DFT results

| Formula | System | Functional | Remark | ΔE vs. F(ads) [eV] |
|---|---|---|---|---|
| fluorine interstitial in the subsurface region of Al3Ti(110) (Al-terminated) | least strongly bound atom of the F adlayer (5.7 nm⁻², 4 per cell), lowest-energy site at a depth of up to 2.15 Å, other adatoms remaining on the surface | BEEF-vdW on rescaled rev-vdW-DF2 geometries | the same calculation in rev-vdW-DF2 missed its lab check on pure metals | 1.80 |
| fluorine interstitial in the subsurface region of NiSi2(111) (Si-terminated) | least strongly bound atom of the F adlayer (9.8 nm⁻², 5 per cell), lowest-energy site at a depth of up to 2.58 Å, other adatoms remaining on the surface | r²SCAN+rVV10 on rescaled rev-vdW-DF2 geometries | the same calculation in rev-vdW-DF2 missed its lab check on pure metals; reference state: metastable, as a structure with another adatom moved lies lower | 2.56 |
| interstitial F beneath the Ni-terminated (100) surface of δ-Ni2Si | axes b < a < c, F adlayer of 5.7 atoms/nm² (3 per cell), minimum-energy site at depth 2.15–4.3 Å for the most weakly bound atom, with the rest left on the surface | rev-vdW-DF2 | this method missed its lab check on pure metals; metastable, as a structure with a displaced host atom lies over 1 eV lower | 4.26 |
| subsurface interstitial F under the Co/Si-terminated CoSi(100) surface | 1.3 F atoms/nm², most stable site 2.15 to 4.3 Å deep | rev-vdW-DF2 | this method missed its lab check on pure metals | 5.60 |